| crystal | space group | system | theory | result |
|---|---|---|---|---|
| monoclinic platinum dioxide | C2/m | temperature: 300 | r²SCAN | r2SCAN Boltzmann-transport lattice thermal conductivity κ_l along the best-conducting direction at 300 K 145.48 W/m·K; minimum over directions of the lattice thermal conductivity κ_l at 300 K from r2SCAN Boltzmann transport 23.28 W/m·K; κ_L anisotropy (max/min) at 300 K from the r²SCAN phonon BTE 6.25; direction-averaged phonon thermal conductivity of the isotopically pure crystal at 300 K from the Boltzmann transport equation with r2SCAN 70.76 W/m·K; average phonon linewidth-to-frequency ratio at 300 K from the Boltzmann transport equation with r2SCAN 0.5 %; wave-like tunneling fraction of the lattice thermal conductivity at 300 K from the Boltzmann transport equation with r2SCAN 0.0 % |
| trigonal CuScS2 | P3m1 | temperature: 300 | r²SCAN | r2SCAN Boltzmann-transport lattice thermal conductivity κ_l along the best-conducting direction at 300 K 4.85 W/m·K; lattice thermal conductivity along the least conductive direction at 300 K (r2SCAN) 3.57 W/m·K; κ_ph anisotropy (most conductive over least conductive direction) at T = 300 K in r2SCAN 1.4; direction-averaged phonon thermal conductivity of the isotopically pure crystal at 300 K from the Boltzmann transport equation with r2SCAN 4.44 W/m·K; mean phonon Γ/ω (r2SCAN, 300 K) 3.2 %; four-phonon contribution to the total scattering rate of heat-carrying phonons at 300 K (BTE, r2SCAN) 12 % |